{"compound": "amorphous-phase Ga₂O₃", "system": "O atom (neighbours Ga at 1.90 Å (which has 4 O), Ga at 1.92 Å (4 O), Ga at 1.97 Å (5 O); 2.55 Å from the defect) at an O vacancy (charge +1; the missing O was bonded to 3 Ga; nearest metals Ga at 1.7 Å, Ga at 1.9 Å, Ga at 2.1 Å, Ga at 3.0 Å and Ga at 3.5 Å)", "method": "HSE06 on r²SCAN geometries", "remark": "not checked against measurements; a learned potential made the glass; this form is never the stable one in HSE06", "isotropic ¹⁷O hyperfine coupling [MHz]": -86.0, "principal ¹⁷O hyperfine value (smallest in size) [MHz]": -77.0, "principal ¹⁷O hyperfine value (middle in size) [MHz]": -78.0, "principal ¹⁷O hyperfine value (largest in size) [MHz]": -103}
{"compound": "Al₃Ta", "space_group": "I4/mmm, tetragonal", "system": "Ta_Al-V_Al pair, TiAl3 prototype, Pearson symbol tI8", "method": "RPBE + transition-state theory with r²SCAN vibrations", "remark": "the same calculation in r2SCAN missed its lab check on diffusion in compounds", "log10 of the defect's own diffusion coefficient in cm²/s at 300 °C (along c)": -16.7}
{"compound": "InP", "space_group": "F-43m, cubic", "system": "ordered alloy with carbon at a site fraction x = 1/8 on the indium sublattice, neutral In₇CP₈ supercell, space group F-43m, (111)[11-2] shear, all other stress components relaxed", "method": "PBEsol", "remark": "not checked against measurements; the pure host may fail in another way; earlier instabilities weren't tested", "change in the ideal shear strength from the pure host's [%]": -51.7}
{"compound": "Si(111) with one H on each top Si atom", "system": "etch step (*Si)2Si(OH)2 + HF(g) → (*Si)SiF(OH)2 + *SiH (HF breaking the Si-Si back bond; once the site has reacted with 1 H2O), 1.15 nm² slab cell", "method": "r²SCAN+rVV10", "Si-F distance at the transition state (a bond that the reaction forms) [Å]": 1.97, "Si-H distance at the transition state (a bond that the reaction forms) [Å]": 1.83, "F-H distance at the transition state (a bond that the reaction breaks) [Å]": 1.12, "Si-Si distance at the transition state (a bond that the reaction breaks) [Å]": 2.79, "lower bound on the transition state's imaginary frequency [cm-1]": 696}
{"compound": "O_i defect in amorphous In-Ga-Zn oxide, cation ratio In:Ga:Zn = 10:1:1", "system": "site whose q = 0 optimized structure is a peroxide, cation distances 2.23 and 2.25 Å (both In) for one O, 1.97 Å (Zn), 2.26 Å (In) and 2.41 Å (In) for the other", "method": "DD-PBE0", "remark": "a learned potential made the glass; not checked against measurements, and a related check on crystals missed; a single hole may be bound too weakly; one site in one model", "effective correlation energy U [eV]": -0.46}
{"compound": "the third transition state in the aqueous cleavage of the Si-N bond of Si(OH)3-NHSiH3 (a cluster model of silicon nitride) by F⁻", "system": "1 further explicit water, etchant at 1 mol/L, associative path; at this point: Si-N breaks and H transfer", "method": "ωB97M-V/SMD//B3LYP-D4", "Si-N Wiberg bond order (bond to the leaving group)": 0.36, "intrinsic atomic orbital charge on the central Si [e]": 1.88, "intrinsic atomic orbital charge on the leaving N [e]": -0.97}
{"compound": "asymmetric (1 -1 0)/(-1 -5 2) grain boundary with 47° misorientation in θ-CuAl₂", "method": "r2SCAN", "excess volume per area [Å]": -0.06, "shortest Al-Al distance [Å]": 2.52, "shortest Al-Cu distance [Å]": 2.37, "shortest Cu-Cu distance [Å]": 2.39}
{"compound": "V₂N", "space_group": "P-31m, trigonal", "system": "interstitial hydrogen diffusion", "method": "RPBE on rescaled r²SCAN geometries", "remark": "not checked against measurements; reaching this path from the most stable site may cost more", "migration barrier for diffusion in three dimensions (without zero-point energy) [eV]": 1.22, "migration barrier for diffusion in three dimensions (with zero-point energy from r2SCAN) [eV]": 1.27}